Simulation summary

HgSnS [P21/m] | r²SCAN with spin–orbit coupling (remark: The undoped crystal's own electrons and holes change the coefficient by 10 μV/K or more up to 10²⁰ per cm³ at 300 K, up to 10²⁰ at 600 K and up to 10²⁰ at 900 K, and the second set's often at heavier doping and lower temperature too. Those values hang on the overlap, and on giving electrons and holes the same relaxation time. r2SCAN can close a real gap. HSE06 gives these bands no gap) | intrinsic S at 300 K: 49 μV/K | intrinsic S at 600 K: 48 μV/K | intrinsic S at 900 K: 27 μV/K
AgFeCr4Se8 [F-43m, cubic] | DFT-r2SCAN | 1D u_rms(Ag) at 298 K: 0.111 Å | 1D u_rms(Fe) at 298 K: 0.089 Å | 1D u_rms(Cr) at 298 K: 0.088 Å | 1D u_rms(Se) at 298 K: 0.090 Å
L21 Au2HfIn | DFT-r2SCAN | rms electron speed at E_F: 0.94 ×10⁶ m/s | logarithmic moment ω_ln of the Eliashberg function: 6.8 meV | Allen–Dynes root-mean-square phonon frequency ω_2: 8.5 meV | λ⟨ω²⟩: 34 meV² | phonon energy at which the cumulative electron-phonon coupling λ(ω) reaches half its total: 6.1 meV | maximum phonon energy: 19 meV
Sc3AlO [Pm-3m, cubic] | DFT-r2SCAN | free-carrier plasma frequency: 3.7 eV | rms electron speed at E_F: 0.37 ×10⁶ m/s | N(E_F) for both spins: 0.64 per eV per atom | λ: 0.41 | electron-phonon coupling parameter for transport: 0.41 | energy below which phonons contribute 50% of the transport coupling constant λ_tr: 26 meV